DD-PBE0 on HSE06 geometries run on alpha-Al2O3, C atom occupying an O lattice site adjacent to a Ge atom occupying an Al lattice site, charge +1, spin 1, about C1 symmetry (remark: such values missed their lab check; not corrected for spin contamination) finished: axial ZFS DSS from the spin-spin interaction alone = 22224 MHz, unsigned ZFS E value (electron spin dipolar term only) = 215 MHz
PBEsol on HSE06 geometries run on 4H-SiC, S atom occupying a C lattice site adjacent to a Si monovacancy, 4H polytype, charge +1, spin 3/2, on the hexagonal site of Si and the quasi-cubic site of C, about Cs symmetry (remark: such values missed their lab check; a state with opposed spins is lower; the ground state is unsure; not corrected for spin contamination; values under 150 MHz may be the supercell's) finished: axial ZFS DSS from the spin-spin interaction alone = 931 MHz, unsigned ZFS E value (electron spin dipolar term only) = 11 MHz